Simulation summary

crystal & symmetry & system & theory & strain energy per atom [meV/atom] & shearing stress (τ) [GPa] \\
\hline
Li5NBr2 & Immm & +2.25% shear strain between [010] and [100] & PBEsol & 0.657 & 0.556 \\